Calculated properties

gas-phase dissociation WO2H(OiPr) → WO2(OiPr) + H / CCSD(T)//ωB97X-D3(BJ) (remark: not checked against measurements; some of this molecule's thresholds have a large triples correction) / BDE(0 K): 3.46 eV
amorphous In-Ga oxide (In:Ga = 1:1), 12 O atoms (those within 4 Å of the defect) at an O vacancy holding one H (charge +1; as H on metal; the missing O was bonded to 1 In and 2 Ga; nearest metals Ga at 1.9 Å, In at 2.3 Å, Ga at 2.8 Å, In at 3.5 Å and In at 3.6 Å) / r²SCAN (remark: not checked against measurements; a learned potential made the glass; without the cell's charged background, about 0.2 eV higher per unit of positive charge) / average initial-state O 1s BE shift vs. the same atoms in the defect-free cell: -0.06 eV
4H-SiC in P63mc, Sc on Si's site next to vanadium (V, which isn't a vacancy) on Si's site, 4H polytype, charge +1, spin 1/2, on the quasi-cubic site of Si and the quasi-cubic site of Si, about C1 symmetry, nucleus: V with 4 C at 1.83 to 1.93 Å, part of the defect, 5.13 Å from the atom with the most spin / r²SCAN on HSE06 geometries / spin density integrated over the atom's Voronoi cell: -0.006 electrons
reactant complex of the gas-phase ligand exchange GaF3 + Si(CH3)3(N(CH3)2) → Ga(N(CH3)2)F2 + SiF(CH3)3, singlet / ωB97M-V//ωB97X-D3(BJ) (remark: not checked against measurements) / enthalpy at 298 K with respect to the infinitely separated reactants: -182.6 kJ/mol
bare MgO(100) surface, ordered monolayer of the phosphonic acid C10H6F17O3P (R-PO(OH)2 → RPO3H* + H*, R = 1H,1H,2H,2H-perfluorodecyl, H* on a surface anion) / BEEF-vdW on rev-vdW-DF2 geometries (remark: not checked against measurements; a small difference, which magnifies errors) / ΔE per added molecule (2.84 → 3.25 molecules/nm², ΔE < 0 favorable): -4.0 eV
bare (0001) surface of α-Al2O3, ordered monolayer of the thiol C18H38S (R-SH → RS* + H*, R = octadecyl, H* on a surface anion), 2.56 molecules per nm², 1 per cell / rev-vdW-DF2 (remark: this kind of calculation missed its lab check; such changes were mostly too negative) / vacuum level shift ΔE_vac on coating, excluding band bending: 0.81 eV
beta-Si3N4 (0001) surface, 6.0 NH2/nm² + 6.0 NH/nm², reaction N-AlCl2* + NH3 + NH3 → N-AlCl(NH2)* + NH3·HCl (co-reactant's ligand exchange; following N-H* + AlCl3 → N-AlCl2* + HCl; the grafted Al is bonded to one N and two NH2 of the surface), 1.50 nm² cell / rev-vdW-DF2//r²SCAN+rVV10 (remark: not checked against measurements; other bonds change too) / energy of reaction from isolated reactants to adsorbed products, before any product desorbs: -0.54 eV
H interstitial close to the Si(111)/SiO2 interface, 0.8 Å into the amorphous SiO2 from interface 2, bonded to 1 O at charge +1, bonded to 1 Si at charge -1 / HSE06 (remark: one site in one model; a metastable level; its rebonding leaves an atom further out short of a bond; this method missed its lab check) / (0/-1) charge transition level above the VBM of amorphous SiO2: 4.37 eV / E_CBM(a-SiO2) − ε(0/-1): 3.10 eV
SiO2 (amorphous, OH coverage 4.1 nm⁻²), reaction O-H* + O-P(NMe2)2* → (O)2P(NMe2)* + HNMe2 (later ligand exchange; following O-H* + P(NMe2)3 → O-P(NMe2)2* + HNMe2; the grafted P is bonded to one O of the surface), 1.45 nm² cell / transition-state theory on HSE06-D3(BJ)//r²SCAN+rVV10 (remark: r2SCAN+rVV10 missed its lab check on barriers; a lower path may exist; one patch of a glass that a learned potential made) / log10 of the first-order rate constant for barrier crossing in 1/s at 100 °C: -4.9 / log10 of the first-order rate constant for barrier crossing in 1/s at 200 °C: -0.9 / log10 of the first-order rate constant for barrier crossing in 1/s at 300 °C: 1.7 / log10 of the first-order rate constant for barrier crossing in 1/s at 400 °C: 3.5
scission of surface-bound CHCCHCHC into surface-bound CHCHC and CHC on Ir(100) / optB88-vdW//rev-vdW-DF2 (remark: not checked against measurements) / ΔE of reaction with adsorbates at infinite separation: 0.35 eV
amorphous InGaZnO4 with 6.9 OH per nm², reaction OH* + EtOH → OEt* + H2O (surface group's replacement), 1.16 nm² cell / transition-state theory on HSE06-D3(BJ)//r²SCAN+rVV10 (remark: not checked against measurements; one patch of a glass that a learned potential made; the barrier may be largely the molecule's release from another site; the products lie above the transition state) / log10(k/s⁻¹) from the adsorbed state at 300 °C: 6.8 / log10(k/s⁻¹) from the adsorbed state at 400 °C: 7.7
amorphous oxide of Ga and Zn in the atomic ratio 1:1, Ga atom (bonded to 4 O; 3.55 Å from the defect) (the lower in coupling of 2 such) at interstitial H (charge +1; as a hydroxyl; nearest metals Zn at 2.4 Å, Ga at 2.4 Å, Zn at 2.4 Å, Ga at 2.6 Å and Zn at 3.0 Å) / r²SCAN (remark: such values missed their lab check; a learned potential made the glass) / ⁷¹Ga C_Q: -8.8 MHz / electric field gradient asymmetry parameter: 0.37
amorphous InGaZnO_x (In/Ga/Zn molar ratio 1/1/4), Zn atom (neighbours O at 1.84, 1.91 and 1.92 Å; nearest metal Zn at 2.98 Å; 2.73 Å from the defect) at interstitial H (charge +1; as a hydroxyl; nearest metals Zn at 2.4 Å, In at 2.5 Å, Zn at 2.5 Å, In at 2.6 Å and Zn at 2.7 Å) / HSE06 on r²SCAN geometries (remark: such values missed their lab check; a learned potential made the glass; includes a lasting rearrangement of the glass) / ⁶⁷Zn NMR quadrupolar coupling parameter C_Q: 50.6 MHz / electric field gradient asymmetry parameter: 0.69
HfS2 (P-3m1) with Cl on 2.08% of the S sites (6.2×10²⁰ cm⁻³), bulk layered crystal, periodic array of neutral dopants, at the undoped r2SCAN+rVV10 lattice, no spin-orbit coupling / TASK on r²SCAN+rVV10 geometries (remark: not checked against measurements) / EV(doped) − EV(undoped) with the host cores aligned: -0.062 eV / valence-band-edge spectral weight after doping: 97 % / projection of the VBM state onto Cl: 0.5 % / ΔEC on doping (host-core aligned): -0.037 eV / Bloch character retained by the conduction band edge: 89 % / projection of the CBM state onto Cl: 0.2 %
In2O3 glass, reaction In-O + H2 → In-H + H-O of one molecule with one In-O bond, at one 2.11 Å bond picked as typical, with the attacked In bonded to 5 O, and the leaving O to 4 In at angles of 99°, 117° and 126° to the bond / PBE0-D3(BJ) on r²SCAN+rVV10 geometries (remark: not checked against measurements; a learned potential made the glass; other bonds change too; the search is unsure in glasses with a metal) / energy of the pre-reaction complex relative to the gas-phase molecule and the bare glass: 1.38 eV
F-terminated m-ZrO2(-111) (18.0 F nm⁻²), reaction Zr* + 4 F* + 2 CH3COOH(g) → Zr vacancy + ZrF2(CH3COO)2(g) + 2 HF(g) at a top Zr atom (originally bonded to 6 F; already out on the surface, 6.4 Å from its lattice site), in a rebuilt form of the surface, 1.33 nm² cell / ωB97M-V//r²SCAN+rVV10 (remark: r2SCAN+rVV10 missed its lab check on which materials etch; the surface has many rebuilt forms, and lower ones may exist; the surface is metastable, as it has a lower form) / overall ΔE per removed atom: 2.66 eV
splitting of surface-bound HI into hydrogen and iodine adatoms on the (0001) face of ruthenium already carrying 2.9 PF3 per square nanometer, 1.02 nm² cell / harmonic transition-state theory on rev-vdW-DF2 (remark: this method missed its lab check on clean surfaces' barriers; the saddle is mainly another motion than the bond's breaking) / log10(k1/s⁻¹), forward step, T = 200 °C: 12.6 / log10(k1/s⁻¹), forward step, T = 300 °C: 12.6 / log10(k1/s⁻¹), forward step, T = 400 °C: 12.6 / log10 of the reverse reaction rate per site in s⁻¹ at unit coverages and 300 °C: -5.5
CCHCH2CHCCHCHCO adsorbed on the Pt(111) surface / rev-vdW-DF2 / net atoms-in-molecules (AIM) charge of the adsorbate: -0.26 e / adsorbate-induced work function change, one adsorbate per 1.29 nm²: -0.85 eV / highest harmonic wavenumber of the adsorbate: 3030 cm^-1
ordered AlSb0.125As0.875 in F-43m, Ti interstitial, an ordered alloy / DD-RSH-CAM (remark: a lower state may be missing; less sure for a partly filled d or f shell; this method missed its lab check) / (2+/+) charge transition level above the VBM: 0.78 eV / (2+/+) charge transition level below the CBM: 1.00 eV
WC in P-6m2, interstitial S, most stable site, S takes a site of C and pushes that atom out, S next to 6 W and 9 C, host C displaced off the lattice sites / r²SCAN / Bader charge on S: -1.05 e / Bader atomic volume of sulfur: 12.8 Å3
V_O + H near the Al2SiO5/GaN(0001) interface, 0.8 Å into the amorphous Al2SiO5 from interface 1, the Ga face, (0001), of GaN against Al2SiO5 / r²SCAN (remark: one site in one model; one charge is only metastable; the passivant doesn't stay bonded at the defect; the same calculation in HSE06 missed its lab check) / E(+3/+2) − EV, with EV of GaN: 3.44 eV / E(+2/+1) − EV, with EV of GaN: -0.97 eV
a shorted capacitor of polar (Pca21) Hf0.5Zr0.5O2 (001) between Ti-ended TiN(111) electrodes, 8 cation planes thick, ordered alloy, rock-salt TiN strained to fit the film, abrupt single-domain model, polarization counted from cubic fluorite, with 1/2 N added for each outermost cation at its top interface, polarized toward the top interface / RPBE on r²SCAN+rVV10 geometries (remark: not checked against measurements; a band edge is near the Fermi level in r2SCAN+rVV10, so carriers may spill into the film) / internal electric field along the film normal (positive along the polarization): -3.0 MV/cm
Pca2₁ Hf0.5Zr0.5O2 with 3.12% Be on cation sites, compensated by vacancies on 1.56% of O sites, (111) film at +2% biaxial strain, one quasi-random Zr16Hf15BeO63 cell, uniform polarization reversal with oxygen crossing the cation planes, through Pbcm / LDA (remark: the same calculation in r2SCAN+rVV10 missed its lab check; real films switch at far lower fields) / forward-switching intrinsic Ec, from the steepest gradient of the energy–polarization path: 16.0 MV/cm / intrinsic switching field from the maximum slope of the energy path, backward: 15.5 MV/cm
the aqueous cleavage of the Sn-O bond of Sn(CH3)2(OH)-OSn(OH)2CH3 (a cluster model of a tin-oxo resist) by HF2⁻, 3 further explicit waters, etchant at 1 mol/L, a path on which the metal first binds the new group / ωB97M-V/SMD//B3LYP-D4 (remark: this method missed its lab check; includes the metal's uptake of water; the metal may hold too few waters; forms with a further bridge, which can be much lower, were left out) / Gibbs free energy of the product complex relative to the separated reactants at 25 °C: -30.8 kJ/mol
H interstitial in amorphous In-W-O (In:W = 5:1), charge -1, as a hydroxyl whose O is bonded to In at 2.19 Å, In at 2.27 Å, In at 2.32 Å, with the next O 1.67 Å from H / r²SCAN (remark: a learned potential made the glass; this method's wavenumbers just missed their lab check) / harmonic O-H stretching frequency: 3350 cm^-1 / d(O–H): 0.983 Å / Bader charge of H: 0.63 e
wurtzite Al0.67Sc0.33N(0001) film sandwiched between Ti-terminated TiN(111) electrodes under short-circuit conditions, 8 cation planes thick, ordered alloy with zigzag chains of the rarer cation, rock-salt TiN strained to fit the film, abrupt single-domain model, with 1 N removed and 1 O added for each outermost cation at its top interface / PBEsol on r²SCAN+rVV10 geometries (remark: not checked against measurements; the electrode is strained by up to 5.6%; a band edge is near the Fermi level in r2SCAN+rVV10, so carriers may spill into the film) / difference in average electron barrier height of the two interfaces (polarization up minus down): -1.03 eV
NF3 on hydroxylated wurtzite ZnO(0001) (5.6 bridging OH/nm²), coverage 0.92 per nm², intact / r²SCAN+rVV10 (remark: the slab has an unscreened polarization field; at best metastable, as a reacted form is lower in r2SCAN+rVV10) / surface distortion energy: 0.00 eV / adsorbate distortion energy: 0.00 eV / E_int between the deformed adsorbate and surface: -0.33 eV / nonlocal dispersion contribution to the adsorption energy: -0.19 eV / ΔZPVE upon adsorption: 0.02 eV / highest harmonic vibrational frequency of the adsorbate: 1026 cm^-1
product-side complex on the gas-phase ligand-exchange pathway from NbH2Cl3 + AlH3 to NbH3Cl2 + AlH2Cl, singlet / ωB97M-V//ωB97X-D3(BJ) (remark: not checked against measurements) / enthalpy at 298 K with respect to the infinitely separated reactants: -154.1 kJ/mol
beta-gallium(III) oxide, Mg–vacancy complex (Mg_Ga–V_Ga), on the Ga site with 4 O neighbours at a mean 1.84 Å and the Ga site with 6 O neighbours at a mean 2.00 Å, net spin 1 μB at charge +1 and 2 μB at charge 0, in a metastable form at charge +1 and 0 / HSE06 (remark: the same atoms are lower as another defect; may be a broken-symmetry spin state; one charge is never the lowest (negative U); the pair isn't bound at some charges; the carrier's state changes on the way, so the curve is extrapolated; the carrier changes its orbital on the way; from an extrapolated curve; such barriers missed their lab check, and real ones can be far lower) / Eb,n (classical, CC diagram, q = +1 before capture): 1.01 eV
amorphous oxide of Ga and Zn in the atomic ratio 1:2, O atom (of those within 4 Å) whose 1s level changes most at interstitial H (charge -1) / HSE06 ΔSCF on r²SCAN geometries (remark: not checked against measurements; a learned potential made the glass; without the cell's charged background, about 0.2 eV higher per unit of positive charge; some sites include a lasting rearrangement of the glass; most sites probably have a lower form) / mean O 1s binding energy of 29 sites minus that of all O atoms in the defect-free film: -0.30 eV / O 1s binding energy minus its mean over O atoms in the defect-free film, lowest of 29 sites: -1.29 eV / shift in O 1s core-electron binding energy (ΔCEBE) from the O average of the film without defects, maximum of 29 sites: 0.62 eV / O 1s core-level shift (CLS) from the mean O 1s binding energy of the defect-free film, averaged over the 6 sites with 2 Ga and 1 Zn nearest neighbours: -0.22 eV / O 1s core-level shift (CLS) from the mean O 1s binding energy of the defect-free film, averaged over the 8 sites with 1 Ga and 2 Zn nearest neighbours: -0.39 eV / O 1s core-level shift (CLS) from the mean O 1s binding energy of the defect-free film, averaged over the 6 sites with 1 Ga and 3 Zn nearest neighbours: -0.09 eV
tetragonal (P42/nmc) Hf0.75Zr0.25O2 with Ga on 12.5% of the cation sites and compensating vacancies on 3.12% of the O sites, stress-free, one quasi-random Hf21Zr7Ga4O62 cell / LDA (remark: the same calculation in r2SCAN+rVV10 missed its lab check; the tetragonal cell is distorted, and is tetragonal only on average) / energy relative to the polar o-phase (Pca2_1): -41.1 meV per formula unit
O vacancy near the interface between amorphous Al2O3 and monolayer MoS2, Al2O3 on top, 2.1 Å into the amorphous Al2O3 from interface 1, at a site bonded to 3 Al / HSE06+D3(BJ) (remark: one site in one model; one charge is only metastable; a nearby site is lower; a lower state of another sort isn't counted; includes a wider rearrangement of the stack; not converged with the cell's size; an unsure charge correction; a lower structure may be missing; this method missed its lab check; includes rebonding) / unrelaxed +1 → +2 transition level above the valence band of monolayer MoS2: -0.11 eV / ionic relaxation energy in charge state +2 after a vertical transition from charge state +1: 3.17 eV / 1D configuration coordinate offset ΔQ, charge states +2/+1: 20.9 amu^½ Å